DFT results

Calculations on the reaction N-TaCl4* + N2H4 → N-TaCl3(NHNH2)* + HCl (co-reactant's ligand exchange; following N-H* + TaCl5 → N-TaCl4* + HCl; the grafted Ta is bonded to one N of the surface; one surface proton has also moved) on β-phase Si$_{3}$N$_{4}$(0001) at coverages of 6.0 NH$_{2}$ nm⁻² and 6.0 NH nm⁻² (slab area 1.50 nm² per cell) with RPBE//r2SCAN+rVV10 (remark: r2SCAN+rVV10 missed its lab check on barriers; a higher saddle may lie on the way; other bonds change too; the path ends above the lowest product, and the step's own rise may be far lower) yield a maximum rise in energy from any state to a later one on the full reaction and desorption profile of 1.59 eV.
With r2SCAN+rVV10 on rescaled rev-vdW-DF2 geometries, we obtain for F out-diffusion at the Al/Rh-terminated RhAl(110) surface (the most weakly bound atom of an adsorbed layer of 10.6 F atoms/nm² (8 per cell), with the others left on the surface, from its most stable site 2.15 to 4.3 Å deep to that on the surface) (remark: not checked against measurements; the layer reconstructs the surface, and other reconstructions may be lower; metastable, as a structure with a displaced host atom lies over 1 eV lower) an overall classical barrier height (ZPE excluded) of 0.15 eV.
Calculations on subsurface O migration toward the (111) surface of Pd (5.0 at./nm² of adsorbed O (3 per simulation cell), weakest-bound atom migrating from the deeper (2.15–4.3 Å) to the shallower (≤ 2.15 Å) subsurface region, most stable site in each, others as surface spectators) with RPBE on rescaled rev-vdW-DF2 geometries (remark: not checked against measurements) yield an overall classical barrier height (ZPE excluded) of 0.85 eV.
With r2SCAN+rVV10, we obtain for the reaction O-H* + Mn(EtCp)2 → O-Mn(EtCp)* + EtCpH (first ligand exchange) on hydroxylated m-HfO$_{2}$($\bar{1}$11) with 2.3 terminal and 2.3 bridging OH groups per nm² (periodic surface cell, 1.31 nm²) (remark: this method missed its lab check on barriers; a lower path may exist) a maximum uphill energy along the full pathway through desorption, from any state to any later one of 0.59 eV.
With RPBE on rescaled rev-vdW-DF2 geometries, we obtain for inward H diffusion at Mo(100) (initial state: most stable surface site, final state: most stable subsurface site down to 2.15 Å, moving atom: the most weakly adsorbed of 12 H per cell (15.1 nm⁻²), others remain adsorbed) (remark: not checked against measurements) an overall classical barrier height (ZPE excluded) of 1.08 eV.
Calculations on N diffusion away from the bulk at the Si-terminated PtSi(011) surface (b < a < c convention, N at 1.3 atoms/nm², hopping from its ground-state site 2.37 to 4.73 Å deep to that within 2.37 Å) with BEEF-vdW on rescaled rev-vdW-DF2 geometries (remark: not checked against measurements) yield an overall classical barrier height (ZPE excluded) of 0.87 eV.
Calculations on inward diffusion of F at the Si-terminated Mo3Si(110) surface (the most weakly bound atom of an adsorbed layer of 10.3 F atoms/nm² (7 per cell), with the others left on the surface, from its most stable site up to 2.15 Å deep to that 2.15 to 4.3 Å deep) with r2SCAN+rVV10 on rescaled rev-vdW-DF2 geometries (remark: not checked against measurements) yield an overall classical barrier height (ZPE excluded) of 0.04 eV.
With rev-vdW-DF2//r2SCAN+rVV10, we obtain for the etch step *Ga + *AsH + HF(g) + NH3(g) → *Ga-F + *AsH-H + NH3(g) (HF splitting its H-F bond over Ga and AsH, with NH3 as the proton's relay) on GaAs (110) slab with every top Ga bonded to one OH and every top As to one H (1.35 nm^2 surface supercell) (remark: not checked against measurements; a better way to the gas may need less; other bonds change too; the surface is metastable, as it has a lower form) an effective activation energy E$_{a}$,eff (largest uphill climb from any state to a later one, desorption included) of 2.20 eV.
Calculations on the ligand transfer F* + AlCl(CH3)2 → CH3* + AlFCl(CH3), which hands CH3 to a top Ga atom (originally bonded to 5 F) on 5-fold site on the GaF$_{3}$(01$\bar{1}$2) surface (2.01 nm^2 surface supercell) with rev-vdW-DF2//r2SCAN+rVV10 (remark: r2SCAN+rVV10 missed its lab check on barriers; a more strongly bound state lies off this path) yield an effective activation energy E$_{a}$,eff (largest uphill climb from any state to a later one, desorption included) of 1.95 eV.
With r2SCAN+rVV10 on rescaled rev-vdW-DF2 geometries, we obtain for F diffusion away from the bulk at the Si-terminated TaSi$_{2}$(10$\bar{1}$2) surface (fluorine overlayer of 9.8 atoms/nm² (10 per cell), most loosely bound atom migrating from its most stable interstitial site in the top 2.15 Å to its most stable adsorption site, others left adsorbed) (remark: not checked against measurements; the layer reconstructs the surface, and other reconstructions may be lower; metastable, as a structure with a displaced host atom lies over 1 eV lower; the saddle leads to a state with another adatom moved) an overall classical barrier height (ZPE excluded) of 0.13 eV.
With r2SCAN+rVV10 on rescaled rev-vdW-DF2 geometries, we obtain for N outdiffusion at Ru(10$\bar{1}$5) (stepped surface) (nitrogen overlayer of 4.9 atoms/nm² (5 per cell), most loosely bound atom migrating from its most stable interstitial site in the top 2.15 Å to its most stable adsorption site, others left adsorbed) (remark: not checked against measurements; a lower route may have been missed) an overall classical barrier height (ZPE excluded) of 0.45 eV.
Calculations on inward diffusion of B at the Rh(110) surface (1.6 B atoms/nm², from its most stable site on the surface to that up to 2.15 Å deep) with rev-vdW-DF2 (remark: not checked against measurements) yield an overall classical barrier height (ZPE excluded) of 0.65 eV, a zero-point vibrational energy (ZPVE) correction to the barrier height of -0.02 eV and a frequency prefactor evaluated at 300 °C of 6.4e+12 s⁻¹.